MgLa2 (Cmcm), -0.5% biaxial strain in the (001) plane by MS1 -> DOS near E_F (about ±0.2 eV) 1.101 states/eV per atom
LaAuO2 (R-3m) by HSE06 hybrid DFT -> volume 19.3 A^3/atom
Ca3GaN (Pm-3m) by DFT-LDA -> bulk modulus B_0 56 GPa
VClBr3 (Pmn21) by r2SCAN+D3(BJ) -> unit-cell edge length a 7.795 Å, lattice parameter b 6.550 Å, length of lattice vector c 6.387 Å, ρ_calc 3.321 g/cc, average nearest-neighbor distance ⟨d_NN⟩ 2.224 Å, smallest first-neighbour distance of vanadium 2.138 Å